Simulation summary

[r²SCAN on HSE06 geometries] monoclinic HfO2 (P21/c), In on Hf's site next to S on O's site, charge 0, spin 1/2, on the O site with 3 Hf at a mean 2.08 Å, about C1 symmetry, nucleus: Hf with 6 O at 2.07 to 2.19 Å and 1 S at 2.46 Å, 2.46 Å from the atom with the most spin (remark: this charge is never the stable one): atomic spin population (Voronoi partitioning) = -0.002 electrons
[r²SCAN on HSE06 geometries] 4H-SiC (P63mc), S on C's site next to vanadium (V, which isn't a vacancy) on Si's site, 4H polytype, charge +1, spin 1, on the quasi-cubic site of C and the quasi-cubic site of Si, about C3v symmetry, nucleus: Si with 3 C at 1.84 to 1.85 Å and 1 S at 2.18 Å, 3.73 Å from the atom with the most spin, mean of 3 alike: atomic spin population (Voronoi partitioning) = 0.013 electrons
[DFT-HSE06] Si-I, Te-C pair (Te_Si–C_Si), charge +1, spin 1/2, about C3v symmetry, nucleus: C with 3 Si at 1.92 Å, part of the defect and with the most spin (remark: sensitive to the k-mesh): atomic spin population (Voronoi partitioning) = 0.602 electrons, l = 0 projected spin population in the atom's PAW sphere = 0.023 electrons, atomic p spin population ρ_p (PAW sphere) = 0.308 electrons